Computed values

r²SCAN+rVV10 predicts that the Mo/o-Hf0.5Zr0.5O2/Mo stack in short circuit ((001)-oriented Pca2_1 film, (110)-oriented metal) (10 cation planes thick, ordered alloy, bcc Mo strained to fit the film, abrupt single-domain model, polarization counted from cubic fluorite, planes counted from the interface that the polarization points away from) (remark: not checked against measurements) has an out-of-plane polar cation–anion displacement δz in cation plane 2 of 0.27 angstrom, an out-of-plane polar cation–anion displacement δz in cation plane 3 of 0.28 angstrom, an out-of-plane polar cation–anion displacement δz in cation plane 4 of 0.28 angstrom, an out-of-plane polar cation–anion displacement δz in cation plane 5 of 0.29 angstrom, an out-of-plane polar cation–anion displacement δz in cation plane 6 of 0.29 angstrom and an out-of-plane polar cation–anion displacement δz in cation plane 7 of 0.29 angstrom.